Computed values

- BaPdTe in P63/mmc: GGA-PBE net moment 0.00 μB per atom
- TaSnF7 in P2_1, #4: r2SCAN+rVV10 net moment 0.00 μB per atom
- NiNaGe in I-42m, #121: r²SCAN net moment 0.00 μB per atom
- cubic CdCsCl3 in Pm-3m, #221: r²SCAN net moment 0.00 μB per atom
- GaBeZr in P6_3/mmc, #194: r²SCAN net moment 0.00 μB per atom
- NbNa2SbO6 in Imma, #74: r²SCAN net moment 0.00 μB per atom
- TiSb2S5 in P2, #3: vdW-DF-cx net moment 0.00 μB per atom
- Pb3Mg3HfO6(SO4)2 in P321: r2SCAN+rVV10 net moment 0.00 μB per atom
- Li3B2C6 in P6/mmm, #191: GGA-PBE net moment 0.00 μB per atom
- ZnCuNd2 in Pm-3m, #221: r²SCAN (remark: 4f moments left out; the magnetic order is undecided) net moment 0.09 μB per atom
- Al9Cu3Ni4 in Pm-3m, #221: r²SCAN net moment 0.00 μB per atom
- NbLaO3 in Pnma, #62: r²SCAN net moment 0.00 μB per atom
- Co3BaO4 in P2/m, #10: r2SCAN+U net moment 0.00 μB per atom
- NaMnTe2 in Pc: r2SCAN+rVV10 net moment 0.00 μB per atom
- Ca2PoCl2 in R-3m, #166: rev-vdW-DF2 net moment 0.00 μB per atom
- YPtB in P213: GGA-PBE net moment 0.00 μB per atom
- RbAuI4O12 in C2, #5: r2SCAN+rVV10 net moment 0.00 μB per atom
- YLuTl2O4 in P3m1, #156: HSE06+D3 net moment 0.00 μB per atom
- VO3H3 in Cc, #9: r2SCAN+U+rVV10 net moment 0.29 μB per atom
- molysite (FeCl3) in R-3: r2SCAN+U+rVV10 net moment 0.00 μB per atom
- FeAsO4 in I4_1md, #109: r2SCANh net moment 0.00 μB per atom
- ZnIr4B3 in Pmmm, #47: GGA-PBE net moment 0.00 μB per atom
- Ni2RbO4 in R-3m, #166: r2SCAN+U net moment 0.00 μB per atom
- Fe2P-type Ni2P: r²SCAN net moment 0.00 μB per atom